Simulation summary

Calculations on ScPt2Au (space group P4/mmm) with r²SCAN yield an avg. Bader charge (Sc) of 1.74 e, an avg. Bader charge (Pt) of -0.65 e and an avg. Bader charge (Au) of -0.44 e.
With r²SCAN, we obtain for SrPt3ZnB (space group P6/mmm) (remark: metallic, and in good metals electrons carry most of the heat) a bulk modulus divided by modulus of rigidity of 2.24, a longitudinal speed of sound of 4.36 km s⁻¹, a v_t of 2.31 km s⁻¹, a mean sound speed of 2.58 km s⁻¹, a θ_D of 302 K and a minimal lattice thermal conductivity (k_min) of 0.77 W/(m·K).
Calculations on Cs2B12Br12 (space group R-3) with r2SCAN+rVV10 yield an elastic stiffness C11 of 18.0 GPa, an elastic stiffness C12 of 7.5 GPa, an elastic stiffness C13 of 5.5 GPa, an elastic stiffness C33 of 18.2 GPa, an elastic stiffness C44 of 2.6 GPa and an elastic stiffness C14 of 3.1 GPa.
Calculations on NiCu3 (space group Imm2) with r²SCAN yield an unscreened plasma energy of the conduction electrons of 6.24 eV, a lowest of the three principal unscreened plasma energies of 6.14 eV, a plasmonic figure of merit −ε′/ε″ at 633 nm of 0.58, a solar absorptance at zero transmittance of 31 %, a VLT (10 nm film) of 25 % and a width of the photon-energy range with hyperbolic dispersion of 0.00 eV.
With r²SCAN, we obtain for ThVB4 (space group Cmmm) a reflectivity at 450 nm of 43 %, a reflectivity at 550 nm of 45 %, a reflectivity at 633 nm of 44 % and a reflectivity at 650 nm of 45 %.
Calculations on Ca2YS3 (space group Immm) with r²SCAN yield a calcium electric field gradient (V_zz) of -0.31 ×10²¹ V/m², a (V_xx − V_yy)/V_zz at the Ca site of 0.48, an absolute value of eQV_zz/h at the calcium nucleus of 0.309 MHz, a highest nuclear quadrupole resonance frequency of calcium of 0.065 MHz, an yttrium electric field gradient (V_zz) of 1.99 ×10²¹ V/m² and a (V_xx − V_yy)/V_zz at the Y site of 0.09.
With r²SCAN, we obtain for Ti2AuZn6 (space group Cmmm) a partial DOS of Ti 3d states at E_F per eV and Ti atom of 1.47, a partial DOS of Au 5d states at E_F per eV and Au atom of 0.073 and a partial DOS of Zn 3d states at E_F per eV and Zn atom of 0.011.
Calculations on Mg2Zn (space group I4/mcm) with r²SCAN yield an unscreened plasma energy of the conduction electrons of 7.43 eV, a lowest of the three principal unscreened plasma energies of 7.32 eV, a lowest plasmon frequency of 11.60 eV, a plasmonic figure of merit −ε′/ε″ at 633 nm of 1.8, a solar absorptance at zero transmittance of 15 % and a VLT (10 nm film) of 19 %.
Calculations on Ru-99 Mossbauer data on NbCoRu (space group C2/m) with r²SCAN yield an average isomer shift relative to Ru metal of 0.07 mm/s.
Calculations on BiInTe (space group Pnma) with r2SCAN+rVV10 yield an elastic stiffness C44 of 21.8 GPa, an elastic stiffness C55 of 18.9 GPa and an elastic stiffness C66 of 20.9 GPa.
Calculations on Y3Pd2In4 (space group P-6) with r²SCAN yield an electron occupation of the 4d subshell per yttrium atom of 2.0, an occupied Y 4d band center relative to the Fermi level of -2.20 eV, an electron occupation of the 4d subshell per palladium atom of 9.3, an occupied Pd 4d band center relative to the Fermi level of -3.45 eV, an electron occupation of the 5s subshell per indium atom of 1.1 and an occupied In 5s band center relative to the Fermi level of -5.98 eV.
Calculations on C14H15IO4S (space group P-1) with r2SCAN+rVV10 yield a computed direct gap E_g,dir with spin-orbit coupling included of 3.68 eV.
With r2SCAN+rVV10, we obtain for Rb2ThSe3 (space group C2/m) an avg. Bader charge (Rb) of 0.79 e, an avg. Bader charge (Th) of 2.26 e and an avg. Bader charge (Se) of -1.28 e.
With r2SCAN with spin–orbit coupling, we obtain for Ba4OSe3 (space group Pmm2) a SOC-corrected r2SCAN band gap of 2.20 eV.
Calculations on K2FeAlB2P4O16(OH)2 (space group P1) with r2SCAN+U yield a hole effective mass at 4° from the a axis of 3.7 mₑ and a hole effective mass at 11° from the normal to the ab plane of 16 mₑ.
With r²SCAN, we obtain for Li3Sc2TiS6 (space group C2/m) a V/N of 17 A^3/atom.
With r²SCAN, we obtain for Hf6Al7 (space group R-3m) an Im ε_inter at ħω = 0.5 eV of 65, an Im ε_inter at ħω = 0.75 eV of 55, an Im ε_inter at ħω = 1 eV of 42, an Im ε_inter at ħω = 1.25 eV of 39, an Im ε_inter at ħω = 1.5 eV of 34 and an Im ε_inter at ħω = 2 eV of 27.
With HSE06, we obtain for NiMn3Sn2(PO4)6 (space group P1) a computed E_g (direct) of 1.54 eV and a computed fundamental gap including spin–orbit effects of 1.52 eV.
With r2SCAN+rVV10, we obtain for Ra2SbI (space group R-3m) a hole effective mass in the ab plane of 2.2 mₑ and a hole effective mass along c of 8.7 mₑ.
With r2SCAN+U+rVV10, we obtain for CdMn2SnCl8 (space group P2/m) an enthalpy of formation of -1.4 eV per atom.
With r2SCAN shifted to the HSE06 gap, we obtain for Sr3Ca2(PO4)3F (space group P1) a refractive index n (λ → ∞) of 1.64, a high-frequency relative permittivity of 2.69, an index of refraction at 589 nm of 1.65, a long-wavelength birefringence of 0.002, a 589 nm birefringence of 0.002 and an Abbe value of 76.
With r²SCAN, we obtain for ZnIn (space group P63/mmc) a G of 20.3 GPa, an elastic modulus of 54.2 GPa, a ν of 0.34, a density of 7.10 g/cc, a bulk modulus B of 55.0 GPa and an A^U of 3.0.
With r²SCAN, we obtain for Ba2SrY2Cu2PtO10 (space group C2/m) a net magnetization of 0.0 μ_B/atom.
With r²SCAN, we obtain for Fe2NbGe (space group Fm-3m) a L* of 75, a CIELAB a* of 5, a colour coordinate b* of -2 and a metric chroma C*_ab of 6.
Calculations on Ti2O (space group Pnnm) with r²SCAN yield an unscreened plasma energy of the conduction electrons of 2.38 eV, a lowest of the three principal unscreened plasma energies of 1.47 eV, a lowest plasmon frequency of 6.83 eV, a solar absorptance at zero transmittance of 47 %, a VLT (10 nm film) of 21 % and a width of the photon-energy range with hyperbolic dispersion of 0.00 eV.
Calculations on Pt3Cu2Au (space group P-3m1) with r²SCAN yield a B_0 of 213 GPa.
Calculations on Ti2Ni2Sn (space group P4/mbm) with r²SCAN (remark: metallic, and in good metals electrons carry most of the heat) yield a bulk modulus divided by modulus of rigidity of 2.18, a longitudinal speed of sound of 5.83 km s⁻¹, a v_t of 3.11 km s⁻¹, a mean sound speed of 3.47 km s⁻¹, a θ_D of 422 K and a minimal lattice thermal conductivity (k_min) of 1.1 W/(m·K).
Calculations on TaMnPt2 (space group P4/mmm) with r²SCAN yield an electronic density of states N(E_F) with SO coupling of 0.29 per eV per atom and a cohesive energy E_c including the spin-orbit interaction of 5.88 eV per atom.
Calculations on Mg2Pd6Au (space group P42/mnm) with r²SCAN yield a magnesium electric field gradient (V_zz) of 0.23 ×10²¹ V/m², a (V_xx − V_yy)/V_zz at the Mg site of 0.98, an absolute value of eQV_zz/h at the magnesium nucleus of 1.11 MHz and a highest nuclear quadrupole resonance frequency of magnesium of 0.294 MHz.
With r²SCAN, we obtain for ThFe2C2 (space group I4/mmm) a V/N of 12 A^3/atom.
With r²SCAN, we obtain for Cs3K2ScF9 (space group P-3m1) an electron occupation of the 2p subshell per fluorine atom of 5.7 and an occupied F 2p band center relative to the Fermi level of -0.97 eV.
With r2SCAN+rVV10, we obtain for NaPaSe2 (space group R-3m) a L* of 47, a CIELAB a* of 22, a colour coordinate b* of -5 and a metric chroma C*_ab of 22.